crystal; symmetry; theory; remark; energy of mixing from Ti2HgBr4 and Ti2HgI4 in the C2/m structure [meV/atom]
Ti2HgI2Br2; C2/m; revTPSS; doubtful: it includes the strain energy of another functional's geometry; 7.407
Ti2HgI3Br; Cm; revTPSS; doubtful: it includes the strain energy of another functional's geometry; 11.97